First-principles data

At the r2SCAN+rVV10 level, hexagonal LiTaN<sub>2</sub> (P6<sub>3</sub>/mmc) shows a calculated energy band gap of 1.17 eV.

At the HSE06 level, orthorhombic Ba<sub>3</sub>TaCuAs<sub>4</sub> (Pnma) shows a calculated energy band gap of 1.58 eV.